[DFT (PBE)] TiO2 (space group Pnma), (010) surface, 5.7 Å film: VBM depth below vacuum = 7.8 eV; vs experiment: TiO2 (phase not stated): ionisation energy = 7.3 eV
[DFT (PBE)] 2H-CdI2 (space group P-3m1), nanosheet, 1-layer slab: VBM depth below vacuum = 6.3 eV
[HSE06@PBE] quartz (SiO2) (space group P3221), (0001) surface, 11.0 Å thick layer: VBM depth below vacuum = 9.8 eV; vs experiment: SiO2 (amorphous): ionisation energy = 9.4 eV
[r2SCAN meta-GGA] CdHgSTe (space group P3m1), (11-20) surface, 4.4 Å thick layer: VBM depth below vacuum = 5.8 eV
[TPSS] Cd2SeTe (space group P3m1), (11-20) surface, 4.4 Å thick layer: VBM depth below vacuum = 5.7 eV
[r2SCAN meta-GGA] aluminum gallium arsenide Al2GaAs3 (space group Imm2), (010) surface, 6.1 Å thick layer: VBM depth below vacuum = 5.4 eV
[DFT-LDA] alpha-PbF2 (space group Pnma), (010) surface, 9.6 Å film: VBM depth below vacuum = 6.4 eV
[PBEsol+D3] antifluorite Li2Se (space group Fm-3m), (111) surface, 17.2 Å film: VBM depth below vacuum = 4.4 eV